DFT results

LiO (dilithium peroxide) (P4₂/mnm), under biaxial strain of -1% in the (001) plane by HSE06+BSE → binding energy of the lowest Q = 0 exciton 3.871 eV, spectral position of the lowest-energy bright exciton 4.931 eV
Cd₂P₂O₇ (cadmium diphosphate) (C2/m) by DFT-PBEsol → B0 116 GPa
Sc₂GaN₃ (P-3m1), under biaxial strain of +0.5% in the (0001) plane by PBE0-1/3 → calculated band-gap energy 3.21 eV
CaCo3SnGe (P-6m2) by PET-OMat-S (machine-learned potential) → modulus of rigidity (Hill average) 58.54 GPa, polycrystalline Young's modulus (Hill) 148.8 GPa, c11 155.4 GPa, c12 57.58 GPa, c13 87.65 GPa, c33 229.2 GPa